At the r²SCAN ΔSCF level, a Zn atom (neighbours O at 2.05, 2.11, 2.18, 2.23 and 2.26 Å; H at 1.80 Å; nearest metal Zn at 2.86 Å; 1.77 Å from the defect) at an O vacancy holding one H (charge +1; as H on metal; the missing O was bonded to 2 In and 2 Zn; nearest metals Zn at 1.8 Å, In at 2.1 Å, In at 2.5 Å, Zn at 2.6 Å and In at 3.1 Å) in a-In–Ga–Zn–O with cation ratio In:Ga:Zn = 3:1:2 (remark: not checked against measurements; a learned potential made the glass; without the cell's charged background, about 0.2 eV higher per unit of positive charge) shows a core-level Zn 2p binding-energy shift (relative to its element's mean in the defect-free film) of 0.30 eV.
At the LAK ΔSCF on r²SCAN geometries level, a Zn atom (neighbours O at 1.94, 1.98 and 2.11 Å; H at 1.63 Å; nearest metal Ga at 3.00 Å; 1.63 Å from the defect) at an O vacancy holding one H (charge -1; as H on metal; the missing O was bonded to 1 In, 1 Ga and 2 Zn; nearest metals Ga at 1.5 Å, Zn at 1.9 Å, Zn at 2.6 Å, In at 2.7 Å and Ga at 3.6 Å) in a-In–Ga–Zn–O with cation ratio In:Ga:Zn = 1:3:2 (remark: not checked against measurements; a learned potential made the glass; it may ionize in a larger cell; metals trap two of the electrons, and in HSE06 such forms are almost never as stable as charge +1; without the cell's charged background, about 0.2 eV higher per unit of positive charge) shows a core-level Zn 2p binding-energy shift (relative to its element's mean in the defect-free film) of 0.07 eV.
At the HSE06 ΔSCF on r²SCAN geometries level, a Zn atom (neighbours O at 1.94, 1.96 and 2.24 Å; H at 1.61 Å; nearest metal Zn at 2.57 Å; 1.61 Å from the defect) at interstitial H (charge -1; as H on metal; nearest metals Zn at 1.6 Å, Zn at 2.0 Å, Ga at 2.5 Å, In at 3.2 Å and In at 3.2 Å) in a-In–Ga–Zn–O with cation ratio In:Ga:Zn = 4:2:3 (remark: not checked against measurements; a learned potential made the glass; usually not the lowest form at this charge; without the cell's charged background, about 0.2 eV higher per unit of positive charge) shows a core-level Zn 2p binding-energy shift (relative to its element's mean in the defect-free film) of -0.02 eV.
According to r²SCAN ΔSCF on HSE06 geometries, a Zn atom (bonded to 4 O at 1.94 to 2.19 Å; 5.4 Å into the amorphous InGaZnO4 from the interface) in a stack of a-SiO₂/a-InGaZnO₄ stack (model 2) (remark: atoms' shifts narrowly missed their lab check; one small model of the interface) has a core-level Zn 2p binding-energy shift (relative to the mean line inside the amorphous InGaZnO4) of 0.67 eV.